| formula | functional | remark | log10 of the forward rate constant in s⁻¹ (200 °C) | log10 of the forward rate constant in s⁻¹ (300 °C) | log10 of the forward rate constant in s⁻¹ (400 °C) | log10 of the backward rate constant in s⁻¹ (300 °C, per site at unit coverages) | log10 of the reaction probability per collision from the gas (300 °C) |
|---|---|---|---|---|---|---|---|
| SiH₂I₂(ads) → SiH₂I(ads) + I(ads) on hexagonal MoSi₂(101̄1) (Si termination) | harmonic transition-state theory on rev-vdW-DF2 | this method missed its lab check on barriers; the surface itself rearranges | 8.9 | 9.6 | 10.0 | -2.1 | -2.0 |